Co<sub>2</sub>Ni<sub>3</sub>Pt<sub>5</sub>Cu<sub>6</sub> [P1, triclinic], P1 order with 62% unlike pairs | EAM (force field) | energy difference ΔE with respect to the P1 arrangement having 59% dissimilar-atom pairs: 7.533 meV atom⁻¹